Simulation summary

Within one-shot HSE06 on r2SCAN+rVV10 orbitals and geometries, a free-standing (110) film of 8 cation layers cut from monoclinic (P21/c) ZrO2 (in-plane lattice relaxed, with areas as cut, bare) (remark: not checked against measurements; the k-mesh can miss a band edge) is found to have an electron affinity (from the bulk band edge, mean of both faces) of 1.58 eV.
Within r2SCAN+rVV10, a polar o-phase (Pca21) HfO2 (111) film with 5 layers of metal ions and vacuum on both sides (P ∥ c, 6 H2O(ads) per face, 45 Å² cell) (remark: not checked against measurements; some molecules are loosely bound and turn easily; sensitive to the arrangement of H; the k-mesh can miss a band edge) is found to have an electron affinity (from the bulk band edge, polarization's positive face) of -0.06 eV and an electron affinity (from the bulk band edge, polarization's negative face) of 2.98 eV.
a polar o-phase (Pca21) Hf0.5Zr0.5O2 (101) film with 12 layers of metal ions and vacuum on both sides (polar c axis, alternating Hf/Zr planes, 1 × (F⁻ added to the positive face, O → F on the negative face) per 37 Å² surface cell) was studied in one-shot HSE06 on r2SCAN+rVV10 orbitals and geometries (remark: not checked against measurements; the k-mesh can miss a band edge), where its electron affinity (from the bulk band edge, polarization's positive face) equals 2.04 eV and its electron affinity (from the bulk band edge, polarization's negative face) equals 2.33 eV.